| Compound | System | Theory | Remark | Eb to reach the tetragonal phase [meV per formula unit] |
|---|---|---|---|---|
| polar orthorhombic (Pca21) ZrO2 with Al on 12.5% of the cation sites and compensating vacancies on 3.12% of the O sites, with the dopants filling adjacent cation planes in turn, normal to the polar phase's c axis | stress-free, Zr28Al4O62 cell, uniform polarization reversal through the tetragonal structure | r²SCAN+rVV10 | not checked against measurements; the polar phase is strongly distorted; the reversed state isn't stable | 7.6 |